{"compound": "Be2Hf", "space_group": "P6/mmm", "system": "+2.25% uniaxial strain along [11-20], other dimensions held", "method": "PET-MAD-S 1.6 (machine-learned potential)", "E(ε) − E(0) [meV per atom]": 4.133, "longitudinal stress in uniaxial tension (+) or compression (−) [GPa]": 4.520}
{"compound": "monoclinic Sn5PbSe6", "space_group": "C2/m", "method": "WC", "E_form [eV per atom]": -0.53}